Within r2SCAN, a Ga atom (neighbours O at 1.90, 1.93, 1.93 and 1.98 Å; H at 1.68 Å; nearest metal Zn at 3.03 Å; 1.68 Å from the defect) at an O vacancy holding one H (charge -1; as H on metal; the missing O was bonded to 2 In and 1 Ga; nearest metals In at 1.4 Å, In at 2.1 Å, Ga at 2.7 Å, Ga at 3.2 Å and Zn at 3.2 Å) in amorphous InGaZnO4 of low density (5.53 g/cm³) (remark: not checked against measurements; a learned potential made the glass; it may ionize in a larger cell; metals trap two of the electrons, and in HSE06 such forms are almost never as stable as charge +1; without the cell's charged background, about 0.2 eV higher per unit of positive charge; with the core hole its sign may differ) is found to have an initial-state Ga 1s core-level binding energy shift relative to the Ga average in the defect-free film of -0.19 eV and an initial-state Ga 1s core-level binding energy shift relative to the same atom in the defect-free structure of -0.16 eV.